Simulation summary

r2SCAN+rVV10 gives Sn4SbTe3 in I4/mmm a magnetic moment of 0.00 μB/atom.
DFT (r2SCAN) gives Gd$_3$CuO$_6$ in P-1 a magnetic moment of 0.00 μB/atom.
DFT (PBEsol) gives YSiO in Cmcm a magnetic moment of 0.00 μB/atom.
r2SCAN+rVV10 predicts that CuGe$_6$Te$_7$ in P-1 has a magnetic moment of 0.00 μB/atom.
r2SCAN+rVV10 predicts that Bi$_2$O$_3$ in Ia-3 has a magnetic moment of 0.00 μB/atom.
r2SCAN+U predicts that Ba$_4$ZnNi$_2$O$_9$ in P321 has a magnetic moment of 0.00 μB/atom.
DFT (r2SCAN) predicts that YZr$_{15}$O$_{12}$N$_{13}$ in R3 has a magnetic moment of 0.00 μB/atom.
DFT (r2SCAN) gives TlTi$_8$Sn$_7$F$_{48}$ in P4/mmm a magnetic moment of 0.00 μB/atom.